{"compound": "monoclinic HfO2", "system": "F-Zr pair (F_O–Zr_Hf)", "method": "PBE0", "transition level above valence band (+1/0) [eV]": 5.59, "transition level above valence band (0/-1) [eV]": 6.03}